According to r2SCAN meta-GGA, MnCr2Ti (F-43m) has a Ti 3d electron count per atom (filled states) of 3.0, an occupied Ti 3d band center relative to the Fermi level of -1.72 eV, a Cr 3d electron count per atom (filled states) of 5.1, an occupied Cr 3d band center relative to the Fermi level of -2.22 eV, a Mn 3d electron count per atom (filled states) of 5.8 and an occupied Mn 3d band center relative to the Fermi level of -2.32 eV. At the r2SCAN+rVV10 level, Ho5PdBi2 (Pnma) shows an EFG tensor eigenvalue Vzz for Pd of 8.32 ×10²¹ V/m², an asymmetry parameter of the electric field gradient at Pd of 0.41, a Pd NQCC (absolute value) of 133 MHz, a highest-frequency Pd NQR line of 38.6 MHz, an EFG tensor eigenvalue Vzz for Bi of -13.5 ×10²¹ V/m² and an asymmetry parameter of the electric field gradient at Bi of 0.76. At the r2SCAN+U level, CoCaSr3O6 (R-3c) shows a K0 of 113 GPa. At the r2SCAN meta-GGA level, Na2SnF6 (sodium hexafluorostannate(IV)) (P4_2/mnm) shows a K0 of 41 GPa. According to r2SCAN+U shifted to the HSE06 gap, CrCeSr2O6 (P2_1/c) has a calculated excess of the optical onset over the energy gap of 0.23 eV, a direct optical absorption onset E_onset at 10 μm⁻¹ of 2.83 eV, a direct optical absorption coefficient α at λ = 589 nm of 0.00 per μm and a theoretical maximum power conversion efficiency of a 0.5 μm thick solar cell from direct absorption of 7.8 %. According to r2SCAN meta-GGA, Au6CuSr2Si (R-3m) has an EFG tensor eigenvalue Vzz for Sr of -0.33 ×10²¹ V/m², an asymmetry parameter of the electric field gradient at Sr of 0.14, a Sr NQCC (absolute value) of 2.45 MHz, a highest-frequency Sr NQR line of 0.408 MHz, an EFG tensor eigenvalue Vzz for Cu of -3.50 ×10²¹ V/m² and an asymmetry parameter of the electric field gradient at Cu of 0.01. At the r2SCAN meta-GGA level, Ag9AlS6 (P1) shows an EFG tensor eigenvalue Vzz for Al of 0.84 ×10²¹ V/m², an asymmetry parameter of the electric field gradient at Al of 0.35, an Al NQCC (absolute value) of 2.98 MHz and a highest-frequency Al NQR line of 0.872 MHz. At the r2SCAN+rVV10 level, ThCaNa2Se4 (P2/m) shows a mean atoms-in-molecules (AIM) basin volume for Na of 9.7 Å3, a mean atoms-in-molecules (AIM) basin volume for Ca of 13.8 Å3, a mean atoms-in-molecules (AIM) basin volume for Th of 21.9 Å3 and a mean atoms-in-molecules (AIM) basin volume for Se of 39.4 Å3. At the r2SCAN shifted to the HSE06 gap level, CrNa3N3 (Cmc2_1) shows a zero-frequency electronic refractive index of 2.57, an ε_inf of 6.61, an index of refraction at 589 nm of 2.84, a long-wavelength birefringence of 0.387, a 589 nm birefringence of 0.813 and a direct optical absorption onset E_onset at 1 μm⁻¹ of 1.66 eV. At the r2SCAN+U level, CuNaPO4 (P2_1/c) shows an EFG tensor eigenvalue Vzz for Na of 0.96 ×10²¹ V/m², an asymmetry parameter of the electric field gradient at Na of 0.22, a Na NQCC (absolute value) of 2.42 MHz, a highest-frequency Na NQR line of 1.22 MHz, an EFG tensor eigenvalue Vzz for P of -1.19 ×10²¹ V/m² and an asymmetry parameter of the electric field gradient at P of 0.47. According to r2SCAN+U, CsBe2MoF8 (R-3) has a Cs 5p electron count per atom (filled states) of 5.9, a cesium 5p band centre (filled states only, valence band top at zero) of -5.62 eV, a Mo 4d electron count per atom (filled states) of 3.8, a molybdenum 4d band centre (filled states only, valence band top at zero) of -2.22 eV, a F 2p electron count per atom (filled states) of 5.6 and a fluorine 2p band centre (filled states only, valence band top at zero) of -4.00 eV. According to r2SCAN meta-GGA, ZnAgSr (C2/m) has an electronic density of states at the Fermi level N(EF) of 0.58 per eV per atom. According to r2SCAN meta-GGA, InPd14Hf (P4/mmm) has a Hf 5d projected DOS at the Fermi level (states/eV per Hf atom) of 0.21, a Pd 4d projected DOS at the Fermi level (states/eV per Pd atom) of 0.82, an In 5s projected DOS at the Fermi level (states/eV per In atom) of 0.086 and an In 5p projected DOS at the Fermi level (states/eV per In atom) of 0.28. According to r2SCAN+rVV10, AgCs2AsBr6 (Fm-3m) has an electron density-of-states effective mass of 0.67 mₑ, an effective density of states in the conduction band at room temperature of 1.4e+19 per cm³, an energy separation to the next conduction band of 2.30 eV, a hole effective mass of 0.37 mₑ, a valence-band density-of-states effective mass of 1.0 mₑ and a valence band effective density of states Nv at room temperature of 2.6e+19 per cm³. At the r2SCAN+U+rVV10 level, CrBiI6 (C2) shows an iodine 5p band centre (filled states only, valence band top at zero) of -1.73 eV. At the r2SCAN meta-GGA level, Cu6YLa5 (Immm) shows a real dielectric function ε1(633 nm) of -2.1 and an absorptive part ε2 of the complex permittivity for 633 nm light of 13.